Calculated properties

Formula & Case & Theory & Remark & Segregation energy from the film's middle (negative if favorable) [eV per Ga] \\
\hline
freestanding ZnO thin film with (0001) orientation and 7 cation layers derived from the wurtzite structure (P63mc) & 2×2 cell, with 2 × (OH⁻ added on the positive face and H⁺ added on the negative face), doped with 1 Ga for Zn and 1 N for O per 36 Å² cell, dopants in the outermost cation layer at the polarization's positive face & LDA on r2SCAN+rVV10 geometries & the same calculation in r2SCAN+rVV10 missed its lab check & -0.300 \\
unsupported 6-cation-layer slab model of the rutile (P42/mnm) SnO2 (110) surface & 2×1 cell, bare, 2 Ga on Sn sites and 1 O vacancy per 43 Å² cell, dopants in the outermost cation layer & one-shot HSE06 on r2SCAN+rVV10 orbitals and geometries & the same calculation in r2SCAN+rVV10 missed its lab check & -0.610 \\